Computed values

formula, case, theory, result
aluminium nitride, "vacancy–boron defect pair (V_N–B_Al), charge +2, spin 1/2, about Cs symmetry, nucleus: Al with 4 N at 1.88 to 1.98 Å, 3.09 Å from the atom with the most spin", HSE06, quadrupole coupling eQVzz/h of ²⁷Al 4.50 MHz; field-gradient asymmetry η 0.53; net spin on the atom (in its Voronoi cell) 0.006 electrons; net s spin on the atom (in its PAW sphere) 0.001 electrons; net p spin on the atom (in its PAW sphere) -0.001 electrons
corundum (aluminum(III) oxide), "lithium at the aluminum position (Li_Al), charge -1, spin 1/2, about C1 symmetry, nucleus: Al with 6 O at 1.86 to 2.01 Å, 2.01 Å from the atom with the most spin", PBEsol on HSE06 geometries, quadrupole coupling eQVzz/h of ²⁷Al 2.94 MHz; net spin on the atom (in its Voronoi cell) -0.004 electrons